{"compound": "CaCo2Si2", "space_group": "I4/mmm", "method": "MACE-MPA-0 (machine-learned potential)", "average volume per atom [Å^3/atom]": 15}
{"compound": "Cd2HgZn3S6", "space_group": "P3m1, #156", "system": "+2% biaxial strain in the (10-10) plane", "method": "PBEsol", "average volume per atom [Å^3/atom]": 22}
{"compound": "LaAuCo2", "space_group": "R3m, #160", "method": "HSE06", "remark": "doubtful: it relaxed to a cell whose proportions differ from the given one's by over 8%", "average volume per atom [Å^3/atom]": 21}
{"compound": "Li5HBr3F", "space_group": "Cm, #8", "method": "PBEsol", "average volume per atom [Å^3/atom]": 19}
{"compound": "pyrite-type magnesium dioxide", "system": "-4.5% biaxial strain in the (001) plane", "method": "PBEsol", "average volume per atom [Å^3/atom]": 9}
{"compound": "Ti2VPt", "space_group": "P4/mmm, #123", "method": "r2SCAN+SOC", "average volume per atom [Å^3/atom]": 15}
{"compound": "RbMgP", "space_group": "P4/nmm, #129", "method": "SCAN+rVV10", "average volume per atom [Å^3/atom]": 26}
{"compound": "Li2BaTiO4", "space_group": "I-42m", "system": "+0.75% uniaxial strain along [001]", "method": "LDA", "average volume per atom [Å^3/atom]": 13}